{"formula": "Ga2 Ti2 W1", "sg": "P4/mbm", "xc": "r²SCAN", "enthalpy of formation [eV/atom]": -0.35}
{"formula": "F1 In1 O3 Sr2", "sg": "P4/nmm", "xc": "r²SCAN", "indium electric field gradient (V_zz) [×10²¹ V/m²]": 9.33, "In quadrupolar asymmetry parameter η_Q": 0.00, "absolute value of the nuclear quadrupole coupling constant of indium [MHz]": 174, "maximum indium nuclear quadrupole resonance (NQR) frequency [MHz]": 29.0, "fluorine electric field gradient (V_zz) [×10²¹ V/m²]": -0.134, "F quadrupolar asymmetry parameter η_Q": 0.00}
{"formula": "Sr2NiSi3", "sg": "Fmmm", "xc": "r²SCAN", "bulk modulus B_0 [GPa]": 70}
{"formula": "potassium barium hexanitrocuprate(II)", "sg": "Fmmm", "xc": "r²SCAN+U", "2p-projected electron count per N site in the occupied bands": 2.5, "N 2p-band center vs. VBM (occupied states) [eV]": -7.61, "2p-projected electron count per O site in the occupied bands": 4.4, "O 2p-band center vs. VBM (occupied states) [eV]": -4.62}
{"formula": "Nb3 Rh1", "sg": "Pm3̄n", "xc": "r²SCAN", "Nb 4d PDOS at E_F (states/eV/Nb atom)": 0.55, "Rh 4d PDOS at E_F (states/eV/Rh atom)": 0.39}
{"formula": "B6 Ta2 Y1", "sg": "P6/mmm", "xc": "r²SCAN", "ρλ figure of merit along the worst transport axis [×10⁻¹⁶ Ω m²]": 11.1}
{"formula": "Cr3 Si1 Ti2", "sg": "P6₃/mmc", "xc": "r²SCAN", "remark": "metallic, and in good metals electrons carry most of the heat", "bulk-to-shear modulus ratio": 2.67, "longitudinal elastic wave velocity (v_l) [km/s]": 7.15, "shear wave velocity [km/s]": 3.57, "average sound velocity [km/s]": 4.01, "Debye temperature (Θ_D) [K]": 505, "minimum lattice thermal conductivity [W/mK]": 1.4}
{"formula": "Ba1 Ni4 P2", "sg": "R3̄m", "xc": "r²SCAN", "interband part of Im ε(ω) at a photon energy of 0.5 eV": 41, "interband part of Im ε(ω) at a photon energy of 0.75 eV": 21, "interband part of Im ε(ω) at a photon energy of 1 eV": 21, "interband part of Im ε(ω) at a photon energy of 1.25 eV": 16, "interband part of Im ε(ω) at a photon energy of 1.5 eV": 15, "interband part of Im ε(ω) at a photon energy of 2 eV": 11}
{"formula": "Zr3NiAu2Zn3", "sg": "P-62m", "xc": "r²SCAN", "Zr 4d PDOS at E_F (states/eV/Zr atom)": 1.41, "Ni 3d PDOS at E_F (states/eV/Ni atom)": 0.60, "Au 5d PDOS at E_F (states/eV/Au atom)": 0.12, "Zn 3d PDOS at E_F (states/eV/Zn atom)": 0.016}
{"formula": "Ca1 Ga1 Mg1 Pt1", "sg": "Amm2", "xc": "r²SCAN", "electronic density of states N(E_F) with SO coupling [per eV per atom]": 0.38}
{"formula": "Ca3YIn2", "sg": "Pmc21", "xc": "r²SCAN", "plasma frequency [eV]": 1.83, "v_F,rms [×10⁵ m/s]": 2.28, "figure of merit ρ_0λ [×10⁻¹⁶ Ω m²]": 35.9, "lowest Drude plasma frequency [eV]": 1.43, "Drude plasma energy (maximum over directions) [eV]": 2.33, "ρ × λ (best axis) [×10⁻¹⁶ Ω m²]": 24.6}
{"formula": "S6 Ta2 V1", "sg": "Cm", "xc": "r²SCAN+rVV10", "tantalum electric field gradient (V_zz) [×10²¹ V/m²]": -22.6, "Ta quadrupolar asymmetry parameter η_Q": 0.04, "absolute value of the nuclear quadrupole coupling constant of tantalum [MHz]": 1731, "maximum tantalum nuclear quadrupole resonance (NQR) frequency [MHz]": 371, "vanadium electric field gradient (V_zz) [×10²¹ V/m²]": -3.73, "V quadrupolar asymmetry parameter η_Q": 0.03}